Simulation summary

CdSnTe2 [No. 166] by DFT-PBEsol -> ρab (phonon-limited, 300 K) 73.64 μΩ·cm, c-axis electron-phonon resistivity at 300 K 73.61 μΩ·cm, λ 0.676, mean free path of electrons at 300 K 4.406 nm
rock-salt TiN, biaxial ε∥ = -2.4%, (111) plane by DFT-PBEsol -> ρab (phonon-limited, 300 K) 11.79 μΩ·cm, c-axis electron-phonon resistivity at 300 K 13.00 μΩ·cm, λ 0.626, mean free path of electrons at 300 K 4.998 nm; vs experiment: unstrained TiN (Fm-3m): resistivity 22 μΩ cm (298 K); unstrained TiN (fcc, Fm-3m): resistivity 21.7 μΩ cm (293 K)
TaRuAl [I4mm], on the lattice of MoRuAl by DFT-PBEsol -> ρab (phonon-limited, 300 K) 51.14 μΩ·cm, c-axis electron-phonon resistivity at 300 K 52.07 μΩ·cm, λ 0.722, mean free path of electrons at 300 K 3.048 nm
Pt5Pd3 [No. 166] by DFT (r2SCAN) -> ρab (phonon-limited, 300 K) 12.09 μΩ·cm, c-axis electron-phonon resistivity at 300 K 12.69 μΩ·cm, λ 0.491, mean free path of electrons at 300 K 5.119 nm
Ti2Rh [I4/mmm] by DFT-PBEsol -> ρab (phonon-limited, 300 K) 8.237 μΩ·cm, c-axis electron-phonon resistivity at 300 K 14.68 μΩ·cm, λ 0.159, mean free path of electrons at 300 K 15.43 nm
Sc2C [P63mc] by DFT (r2SCAN) (remark: doubtful) -> ρab (phonon-limited, 300 K) 36.35 μΩ·cm, c-axis electron-phonon resistivity at 300 K 170.7 μΩ·cm, λ 0.225, mean free path of electrons at 300 K 4.960 nm
TiCuSiP [No. 129], fixed ZrCuSiP cell by DFT-PBEsol -> ρab (phonon-limited, 300 K) 25.75 μΩ·cm, c-axis electron-phonon resistivity at 300 K 63.45 μΩ·cm, λ 0.239, mean free path of electrons at 300 K 8.837 nm
LaHfAu2Ga2 [No. 187] by DFT (r2SCAN) -> ρab (phonon-limited, 300 K) 50.92 μΩ·cm, c-axis electron-phonon resistivity at 300 K 74.40 μΩ·cm, λ 0.634, mean free path of electrons at 300 K 4.085 nm
Ca2PdAgP2 [No. 187] by DFT (r2SCAN) -> ρab (phonon-limited, 300 K) 11.25 μΩ·cm, λ 0.253, mean free path of electrons at 300 K 16.57 nm
ZrTi2Al4 [No. 139] by DFT (r2SCAN) -> ρab (phonon-limited, 300 K) 40.64 μΩ·cm, c-axis electron-phonon resistivity at 300 K 19.77 μΩ·cm, λ 0.386, mean free path of electrons at 300 K 4.742 nm
RhCu [R-3m] by DFT (r2SCAN) -> ρab (phonon-limited, 300 K) 9.790 μΩ·cm, c-axis electron-phonon resistivity at 300 K 10.05 μΩ·cm, λ 0.358, mean free path of electrons at 300 K 5.757 nm
ScSb [No. 194], external pressure of 2 GPa by DFT-PBEsol -> ρab (phonon-limited, 300 K) 14.24 μΩ·cm, c-axis electron-phonon resistivity at 300 K 24.31 μΩ·cm, λ 0.103, mean free path of electrons at 300 K 23.88 nm
YZrC2 [P4/mmm] by DFT (r2SCAN) -> ρab (phonon-limited, 300 K) 19.05 μΩ·cm, c-axis electron-phonon resistivity at 300 K 22.55 μΩ·cm, mean free path of electrons at 300 K 5.557 nm
ScTe [No. 129] by DFT (r2SCAN) -> ρab (phonon-limited, 300 K) 58.58 μΩ·cm, c-axis electron-phonon resistivity at 300 K 577.6 μΩ·cm, λ 0.797, mean free path of electrons at 300 K 2.370 nm
ScPt2Sn [No. 194] by DFT (r2SCAN) -> ρab (phonon-limited, 300 K) 14.10 μΩ·cm, c-axis electron-phonon resistivity at 300 K 53.06 μΩ·cm, λ 0.282, mean free path of electrons at 300 K 9.796 nm
BaRhSnGe2 [No. 107], fixed BaNiSnGe2 cell by DFT-PBEsol -> ρab (phonon-limited, 300 K) 20.76 μΩ·cm, c-axis electron-phonon resistivity at 300 K 17.84 μΩ·cm, λ 0.304, mean free path of electrons at 300 K 11.17 nm
TaCu3 [P-6m2] by DFT (r2SCAN) -> ρab (phonon-limited, 300 K) 22.82 μΩ·cm, c-axis electron-phonon resistivity at 300 K 31.86 μΩ·cm, λ 0.961, mean free path of electrons at 300 K 4.188 nm
La2CdCuSi2 [P-6m2] by DFT (r2SCAN) (remark: doubtful) -> ρab (phonon-limited, 300 K) 150.0 μΩ·cm, c-axis electron-phonon resistivity at 300 K 545.6 μΩ·cm, λ 1.036, mean free path of electrons at 300 K 1.218 nm
LaAgIn3 [No. 107] by DFT (r2SCAN) -> ρab (phonon-limited, 300 K) 19.82 μΩ·cm, c-axis electron-phonon resistivity at 300 K 78.43 μΩ·cm, λ 0.319, mean free path of electrons at 300 K 12.84 nm
ZrCoGe2 [P4/nmm] by DFT (r2SCAN) -> ρab (phonon-limited, 300 K) 18.00 μΩ·cm, c-axis electron-phonon resistivity at 300 K 28.14 μΩ·cm, λ 0.335, mean free path of electrons at 300 K 7.166 nm
AlZr2Ti [No. 123], fixed MgZr2Ti cell by DFT-PBEsol -> ρab (phonon-limited, 300 K) 65.59 μΩ·cm, c-axis electron-phonon resistivity at 300 K 82.17 μΩ·cm, λ 0.981, mean free path of electrons at 300 K 2.026 nm
HfSb2 [P4/nmm] by DFT (r2SCAN) -> ρab (phonon-limited, 300 K) 25.07 μΩ·cm, c-axis electron-phonon resistivity at 300 K 158.3 μΩ·cm, λ 0.647, mean free path of electrons at 300 K 6.498 nm
TiZrGe [No. 129] by DFT (r2SCAN) -> ρab (phonon-limited, 300 K) 44.26 μΩ·cm, c-axis electron-phonon resistivity at 300 K 72.88 μΩ·cm, λ 0.589, mean free path of electrons at 300 K 3.127 nm
Hf2GaN [No. 160], external pressure of 10 GPa by DFT-PBEsol -> ρab (phonon-limited, 300 K) 16.36 μΩ·cm, c-axis electron-phonon resistivity at 300 K 29.92 μΩ·cm, λ 0.316, mean free path of electrons at 300 K 8.375 nm